Simulation summary

Compound; Space group; Case; Functional; Remark; Result
NbMo₂O₆; #136; -; r²SCAN; -; calculated band gap 0.00 eV
K₄LaBi₃S₈; #166; -; r2SCAN+rVV10; -; "density 4.54 g/cm³; energy above competing phases 13 meV/atom; cohesive energy 3.76 eV/atom"
Ti₂Nb₃Al₂Si₂; #62; (101) slab; r²SCAN; -; adsorption energy of whole CH4 in r2SCAN -0.32 eV
SnGe₂; #51; -; r²SCAN; -; "density 5.45 g/cm³; energy above competing phases 70 meV/atom; cohesive energy 3.60 eV/atom; states at Fermi level 0.05 per eV per atom"
Y₆WO₁₂; #148; -; HSE; -; calculated band gap 4.53 eV
GaRuO₄; #14; (10-1) slab; r2SCAN+rVV10; -; surface energy 1.50 J/m²
Zr₆AuSn₂; #189; face: (0 0 1); r2SCAN+rVV10; -; share of the equilibrium shape on {0001} 3 %
ScAlZr₂N₂; #194; (10-10) slab; r²SCAN; -; work function 3.39 eV
Mn₂SiN₃; #36; -; r²SCAN; -; volume 10.7 Å³ per atom
Ag₂Hg₂InV₃O₁₂; #9; (100) slab; r²SCAN; may be polar; surface energy 0.57 J/m²
HfNiGe; #216; -; the study of doping limits (r2SCAN+rVV10, against HSE06's band edges); -; "p-type doping limit above the valence-band top -0.54 eV; n-type doping limit below the conduction-band bottom -0.99 eV"
BeGa₂O₄; #148; (0001) slab; r2SCAN+rVV10; about 0.7 eV more on a face of like energy; "semilocal ionisation energy 7.21 eV; semilocal electron affinity 3.46 eV"
Ta₂Ni₄Ir₃Al₆; #166; no spin; r²SCAN; -; calculated band gap 0.00 eV
BiIn(BO3)2; R-3; Be on B's site; the study of a defect (r2SCAN, against HSE06's band edges); -; defect's formation energy in mid-gap, under the growth that favours it 0.28 eV
Al₂Cr₄O₉; #165; -; HSE; -; volume 9.2 Å³ per atom
LuAlTe₃; #62; neutral Va_Te center; HSE06+D3; -; change of the net moment by a vacancy 0.00 μB